* substitutional O on the N site near the interface of Al2O3 on GaN(0001), at a depth of 0.9 Å in GaN, measured from interface 1 between its Ga face (0001) and Al2O3: HISS (remark: one site in one model; shallow levels aren't counted) thermodynamically stable charge state for EF at the GaN valence band maximum 1 e, stable charge q at the GaN conduction-band edge Fermi level position -1 e
* interstitial H in the near-interface region of the Al2SiO5/GaN(0001) system, 5.1 Å from interface 2 toward the GaN bulk, N-polar GaN(000-1) in contact with Al2SiO5, +1 charge state bonded to 1 N, -1 charge state bonded to 3 Ga: HISS (remark: one site in one model; shallow levels aren't counted) thermodynamically stable charge state for EF at the GaN valence band maximum 1 e, stable charge q at the GaN conduction-band edge Fermi level position -1 e
* a Ga dangling bond (backed by three N) with Si in place of the Ga near the interface of SiO2 on GaN(1-100), 0.6 Å into the GaN from interface 1: r2SCAN (remark: one site in one model; shallow levels aren't counted) thermodynamically stable charge state for EF at the GaN valence band maximum 2 e, stable charge q at the GaN conduction-band edge Fermi level position 0.00 e
* an N vacancy with added F near the interface of Si3N4 on the polar faces of GaN, 1.5 Å into the amorphous Si3N4 from interface 1, the Ga face, (0001), of GaN against Si3N4: HISS (remark: one site in one model; shallow levels aren't counted; the defect moves or rebonds away from this site) thermodynamically stable charge state for EF at the GaN valence band maximum 2 e, stable charge q at the GaN conduction-band edge Fermi level position 0.00 e